Within optB86b-vdW, a 5-layer stack of WSe2 in AbA BcB CaC AbA CaC stacking (stacking order: bottom → top, anions: uppercase) (remark: not checked against measurements) is found to have a fixed lattice constant (a = a_monolayer) of 3.297 Å, an E_b per interface of 24.84 meV Å⁻², a potential step (top vacuum minus bottom vacuum) of -101.9 mV and an out-of-plane polarization P_2D (positive upward) of -0.902 pC/m.
Within optB86b-vdW, a 3-layer stack of BN in Ab Ca Ac stacking (sites lettered from the bottom, anions in capitals) (remark: not checked against measurements) is found to have a fixed lattice constant (a = a_monolayer) of 2.510 Å, an E_b per interface of 24.90 meV Å⁻², a potential step (top vacuum minus bottom vacuum) of -143.3 mV and an out-of-plane polarization P_2D (positive upward) of -1.269 pC/m.
a 5-layer stack of MoS2 in AbA BcB CaC AbA BaB stacking (sites lettered from the bottom, anions in capitals) was studied in r²SCAN+rVV10, where its fixed lattice constant (a = a_monolayer) equals 3.171 Å.
5L-WS2 in the AbA-BcB-AbA-BcB-AbA configuration (stacking order: bottom → top, anions: uppercase) was studied in rev-vdW-DF2 (remark: not checked against measurements), where its fixed lattice constant (a = a_monolayer) equals 3.170 Å, its E_b per interface equals 22.55 meV Å⁻², its potential step (top vacuum minus bottom vacuum) equals 0.0 mV and its out-of-plane polarization P_2D (positive upward) equals 0.000 pC/m.
Within rev-vdW-DF2, a 4-layer stack of InSe in AbbA BaaB AccA CaaC stacking (stacking order: bottom → top, anions: uppercase) (remark: not checked against measurements) is found to have a fixed lattice constant (a = a_monolayer) of 4.035 Å, an E_b per interface of 15.62 meV Å⁻², a potential step (top vacuum minus bottom vacuum) of -5.8 mV and an out-of-plane polarization P_2D (positive upward) of -0.051 pC/m.
Within DFT (LDA), a stack of α-In2Se3-type In2S3 (fourfold side down), α-In2Se3-type In2S3 (fourfold side up) and α-In2Se3-type In2S3 (fourfold side down) (bottom to top) in AbBcA BaCcB CaAbC stacking (sites lettered from the bottom, anions in capitals) (remark: not checked against measurements) is found to have a fixed lattice constant (a = a_monolayer) of 3.824 Å, a potential step (top vacuum minus bottom vacuum) of -1508.3 mV and an out-of-plane polarization P_2D (positive upward) of -13.355 pC/m.
a bilayer of WSSe (S-W-Se from the bottom) on MoSe2 sliding from AbA BaB to AbA CbC stacking (sites labeled bottom to top, uppercase for anions and lowercase for cations, strained to the same lattice parameter) was studied in rev-vdW-DF2 (remark: not checked against measurements), where its in-plane lattice parameter a equals 3.261 Å, its electrostatic potential step change (top − bottom, in vacuum) equals -16.1 mV and its magnitude of ΔP_2D/2 on switching (out-of-plane dipole per unit area) equals 0.071 pC/m.
a 4-layer stack of H-MoTe2 in AbA CaC AbA BcB stacking (sites lettered from the bottom, anions in capitals) was studied in rev-vdW-DF2 (remark: not checked against measurements), where its fixed lattice constant (a = a_monolayer) equals 3.523 Å, its E_b per interface equals 22.77 meV Å⁻², its potential step (top vacuum minus bottom vacuum) equals -58.5 mV and its out-of-plane polarization P_2D (positive upward) equals -0.518 pC/m.
a stack of α-In2Se3 (fourfold side up), α-In2Se3 (fourfold side down) and α-In2Se3 (fourfold side down) (bottom to top) in AcBbA CbBaC AbBcA stacking (stacking order: bottom → top, anions: uppercase) was studied in rev-vdW-DF2 (remark: not checked against measurements), where its fixed lattice constant (a = a_monolayer) equals 4.057 Å.
Within DFT (LDA), a parallel bilayer of MoSe2 on WSe2 sliding from AbA BcB to AbA CaC stacking (sites labeled bottom to top, uppercase for anions and lowercase for cations, strained to the same lattice parameter) (remark: not checked against measurements) is found to have an in-plane lattice parameter a of 3.248 Å, an electrostatic potential step change (top − bottom, in vacuum) of 136.3 mV, a magnitude of ΔP_2D/2 on switching (out-of-plane dipole per unit area) of 0.603 pC/m, a sliding barrier (out of AbA BcB stacking) of 20.34 meV per unit cell, a sliding barrier per area (out of AbA BcB stacking) of 2.226 meV/Å² and a sliding energy barrier from AbA CaC stacking of 18.60 meV per unit cell.
Within r²SCAN+rVV10, an antiparallel SnS2 bilayer undergoing an interlayer translation from the AbC AcB to the AbC BaC registry (compressed along the stacking direction at 1 GPa, stacking written bottom first, anions in caps) (remark: not checked against measurements) is found to have a fixed lattice constant (a = a_monolayer) of 3.655 Å, an electrostatic potential step change (top − bottom, in vacuum) of -28.3 mV, a magnitude of ΔP_2D/2 on switching (out-of-plane dipole per unit area) of 0.125 pC/m, a sliding energy barrier of 25.48 meV per unit cell, an energy barrier per unit area for interlayer sliding of 2.203 meV Å⁻² and a peak interlayer shear stress τ_max of 527 MPa.